Calculated properties

Task: estimate the HSE result for KZnAlAs<sub>2</sub> [P3m1].
Answer: calculated band-gap energy 1.33 eV

Q: What does HSEsol give for MgAl<sub>2</sub>Te<sub>4</sub> [I-4]?
A: The ε<sub>∞</sub> is 6.37, the frequency of the softest optical mode at the Brillouin-zone center is 59 cm⁻¹ and the highest optical phonon frequency for q → 0 including the nonanalytic term is 351 cm⁻¹.

Task: estimate the r²SCAN result for HfTiN<sub>2</sub> [I4<sub>1</sub>/amd].
Answer: atomic volume 10.7 Å³ per atom

Task: estimate the a photodiode's simulation (drift-diffusion, with HSE06's gap and AMSET on r2SCAN's bands) result for KSiB3 [R-3m] (wavelength: 378, thickness: 2000, diameter: 50, bias: 3, gap: HSE06, bands: semilocal).
Answer: photodetector bandwidth 10.31 GHz, QE at 378 nm 93 %, product of 3 dB bandwidth and QE 9.60 GHz and saturation photocurrent density 975.9 A/cm²

Q: What does r²SCAN give for the (11-20) surface of AlRe3O12 [R3]?
A: The surface energy per unit area is 0.31 J m-2.

Q: What does r²SCAN give for HgCd<sub>3</sub>Sb<sub>3</sub>As<sub>2</sub>P<sub>3</sub> [P1]?
A: The largest principal value of the r2SCAN BTE lattice thermal conductivity tensor at 300 K is 1.34 W/(m·K), the average LTC at 300 K excluding isotope scattering, from r2SCAN Boltzmann transport calculations is 1.04 W/(m·K), the four-phonon scattering fraction for heat-carrying modes at 300 K from the Boltzmann transport equation with r2SCAN is 15.9 %, the MFP below which phonons contribute 50% of κ<sub>lat</sub> at 300 K (r²SCAN, BTE) is 28.7 nm, the lattice thermal conductivity κ<sub>a</sub> at 300 K from r2SCAN BTE calculations is 1.00 W/(m·K) and the b-axis lattice thermal conductivity at 300 K from the Boltzmann transport equation with r2SCAN is 0.79 W/(m·K).

Q: What does r2SCAN+rVV10 give for BeGa<sub>2</sub>SnN<sub>4</sub> [I-42m]?
A: The calculated density is 6.04 g/cm³, the signed distance to the hull of all other phases (positive above) is 22 meV per atom and the cohesive energy is 4.68 eV/atom.

Q: What does r²SCAN give for Y2NiBe2Si [Pmm2] (spin-orbit: if heavy)?
A: The ω<sub>ln</sub> is 21.4 meV, the intrinsic London penetration depth from r²SCAN, with any correction for spin-orbit coupling is 60 nm, the clean-limit coherence length (r2SCAN, with any SOC correction) is 492 nm and the λ × mean-squared phonon energy from r2SCAN (SOC correction included, if any) is 396 meV².